Simulation summary

r2SCAN+rVV10 gives C30H18N6O4S12 [P-1] a formation enthalpy of 0.02 eV atom⁻¹.
r2SCAN meta-GGA predicts that Y2RuPdGa4 [Amm2] has a formation enthalpy of -0.72 eV atom⁻¹.